| crystal | symmetry | system | theory | remark | result | measured |
|---|---|---|---|---|---|---|
| HfPdNi2Ge2 | P4mm | - | DFT-PBE | - | DOS within ~0.4 eV of E$_F$ 0.851 states/eV per atom | - |
| CoNi2Fe | P4/mmm | - | DFT-PBE | - | magnetization M 1.41 μB per atom | - |
| NiAs-type chromium antimonide | - | - | r2SCAN+rVV10 | - | magnetization M 1.50 μB per atom | - |
| β-tin silicon | I4$_1$/amd, no. 141 | neutral silicon vacancy, 32 atoms per supercell, pure elements as reference | PBE+D3(BJ) | doubtful: it includes the strain energy of another functional's geometry | energy of formation 1.43 eV | Si (Fd-3m): vacancy formation energy 3.6 eV (error 0.5 eV) |